DFT results

Q: What does r²SCAN+rVV10 give for the band of the bend of CH bonded to two C and Hf (the 4th highest in wavenumber of 4 such; 4 modes per cell) at the reacting site after the step O-H* + Hf(MeCp)2Me(OMe) → O-Hf(MeCp)2Me* + MeOH on Q³ α-cristobalite SiO₂(101) surface (4.9 SiOH nm⁻²) (supercell cross-section 1.6 nm²) (remark: such values missed their lab check in r2SCAN+rVV10; the product may have lower forms)?
A: The lowest harmonic frequency in the band is 801 1/cm, the harmonic wavenumber of the highest mode in the band is 846 1/cm, the harmonic frequency ω seen with the IR field perpendicular to the surface plane is 818 1/cm and the harmonic frequency for in-plane polarization is 810 1/cm.